DFT results

Compound & Symmetry & System & Functional & Remark & Result \\
\hline
monoclinic Sc$_6$GeTe$_5$(100) & C2/m & 10.0 Å thin film & MACE-MPA-0 (machine-learned potential) & - & surface energy 0.80 J/m2 \\
cubic HfAu$_2$Al & Fm$\bar{3}$m & Zn substituting for Au ($\mathrm{Zn_{Au}}$), substitution level 1/16 & r2SCAN meta-GGA & - & DOS within ~0.4 eV of E$_F$ 0.290 states/eV per atom \\
tetragonal Sc$_4$RhPd$_3$(110) & P4/mmm & 9.1 Å thin film & PET-MAD-S 1.6 (machine-learned potential) & - & surface energy 1.38 J/m2 \\
Ga6PAs5 & R3 & neutral P-on-Ga antisite (site 1 of 4), 24-atom cell & HSE06 hybrid DFT & - & calculated largest energy gap near the Fermi level 0.458 eV; calculated energy gap between occupied and unoccupied states 0.258 eV \\
HfZrAsP & P-6m2 & (11-20) surface, 5.5 Å film & r2SCAN meta-GGA & - & DOS within ~0.2 eV of E$_F$ 0.377 states/eV per atom \\
trigonal BaYPt$_2$P$_2$ & P$\bar{3}$m1 & neutral P self-interstitial ($\mathrm{P_{i}}$), 24-atom cell, μ$_i$ = μ$_i$(pure element) & HSE06 hybrid DFT & doubtful: it includes the strain energy of another functional's geometry & formation energy 1.77 eV \\
cubic CaLa$_2$O$_4$ & Fd$\bar{3}$m & S substituting for O ($\mathrm{S_{O}}$), substitution level 1/32 & r2SCAN meta-GGA & - & unit-cell edge length a 10.19 angstrom; average bond length at the dopant site (4 nearest neighbors) 2.809 angstrom; ΔV/V (per-atom volumes) 1.390 % \\
orthorhombic ZrIrGa$_2$ & Cmcm & - & DFT (PBEsol) & - & θ$_D$ from elastic constants 317.5 K \\
orthorhombic CaZn$_2$AlSi & Imm2 & - & DFT (PBEsol) & - & θ$_D$ from elastic constants 456.5 K \\
hexagonal MgGa$_2$(0001) & P6$_3$/mmc & 3.4 Å thin film & r2SCAN meta-GGA & - & surface energy 1.54 J/m2 \\
trigonal Ca$_2$CdI$_6$ & P$\bar{3}$1m & neutral Ca vacancy ($\mathrm{V_{Ca}}$), supercell size: 27 atoms & r²SCAN+D3(BJ)-ATM & - & calculated largest energy gap near the Fermi level 1.935 eV; calculated energy gap between occupied and unoccupied states 0.588 eV \\
CsSrBr3 & R-3 & (10-11) surface, 13.4 Å film & DFT (PBEsol) & - & surface energy 0.18 J/m2 \\
AuAg2Sn4 & C2/m & (001) surface, 16.6 Å film & r2SCAN meta-GGA & - & mean nearest-neighbour distance 2.828 angstrom; vertical distance between the film's topmost and bottommost nuclei 14.63 angstrom; minimum interatomic distance 2.788 angstrom \\
monoclinic Cd$_3$ZnSe$_2$Te$_2$ & Pm & - & r2SCAN meta-GGA & - & unit-cell edge length a 7.241 angstrom; unit cell dimension b 4.403 angstrom; lattice parameter c 7.596 angstrom \\
trigonal In$_4$N$_3$P & P3m1 & Ga substituting for In ($\mathrm{Ga_{In}}$) (site 2 of 4), substitution level 1/16 & r2SCAN meta-GGA & - & unit-cell edge length a 3.649 angstrom; lattice parameter c 12.13 angstrom; average bond length at the dopant site (3 nearest neighbors) 2.043 angstrom; ΔV/V (per-atom volumes) -1.682 % \\
TaWMo2Se8 & Imm2 & - & r²SCAN+D3(BJ) & - & DOS within ~0.4 eV of E$_F$ 0.250 states/eV per atom \\
cubic ZrFeZn$_4$ & F$\bar{4}$3m & Ni substituting for Fe ($\mathrm{Ni_{Fe}}$), substitution level 1/4 & r2SCAN meta-GGA & - & energy of substitution -0.13 eV \\
rhombohedral In$_3$GaAl$_2$N$_6$ & R3 & neutral In vacancy ($\mathrm{V_{In}}$), supercell size: 24 atoms & HSE06 hybrid DFT & - & average outward displacement of the defect's nearest neighbors 0.058 angstrom; maximum atomic displacement in the host lattice 0.175 angstrom \\
Ta3Nb4Mn & P4/mmm & (110) surface, 6.8 Å film & HISS & doubtful: the cells may be in different spin or electronic states, so their differences needn't come from the stated change & DOS within ~0.2 eV of E$_F$ 0.622 states/eV per atom \\
ZrNb3N4 & P-6m2 & (11-20) surface, 4.5 Å film & DFT (PBEsol) & - & DOS within ~0.2 eV of E$_F$ 0.793 states/eV per atom \\
monoclinic SrYF$_5$ & C2/c & Cl substituting for F ($\mathrm{Cl_{F}}$) (2-fold site), substitution level 1/20 & r²SCAN+D3(BJ)-ATM & doubtful: it includes the strain energy of another functional's geometry & energy of substitution 2.93 eV \\
tetragonal Ba$_2$RhIr$_3$Sn$_4$ & P$\bar{4}$m2 & neutral Sn vacancy ($\mathrm{V_{Sn}}$) (site 3 of 3), 30-atom cell, μ$_i$ = μ$_i$(pure element) & SevenNet-l3i5 (machine-learned potential) & - & formation energy 3.05 eV \\
tetragonal Ca$_2$Co$_4$Ge$_3$P & P4mm & neutral Co vacancy ($\mathrm{V_{Co}}$) (next to 4 Ge), supercell size: 40 atoms & r2SCAN meta-GGA & - & DOS within ~0.4 eV of E$_F$ 0.515 states/eV per atom; degree of spin polarisation around E$_F$ 13.51 %; total spin moment m$_s$ of the cell 3.544 μB; highest spin moment of any atom 0.652 μB \\
NiAs-type NiPo & - & neutral Po self-interstitial ($\mathrm{Po_{i}}$), in the nickel-rich limit, using a cell of 32 atoms & AM05 & doubtful: it includes the strain energy of another functional's geometry & formation energy 4.36 eV \\